Calculated properties

According to DFT (r2SCAN), Cu substituting for Ni at the coincidence interface of Pnma NiSi(010) with Ta-terminated WC-type TaN(0001) (substituting on the most open Ni site, one solute atom per 1.42 nm², matched at 5:19 surface cells, rotated by 7.4°, TaN strained by 3.5% and -3%) (remark: not checked against measurements; an idealized interface, with no sites tried inside the TaN) has a ΔE$_{seg}$ from a substitutional site in bulk NiSi (negative = attractive) of -0.70 eV. According to DFT (r2SCAN), the Mn_Si substitutional defect at the (111) twin boundary in MnP-type NiSi (replacing the most tightly squeezed silicon atom, one solute atom for every 1.14 nm²) (remark: not checked against measurements) has a ΔE$_{seg}$ from a substitutional site in bulk NiSi (negative = attractive) of 0.12 eV.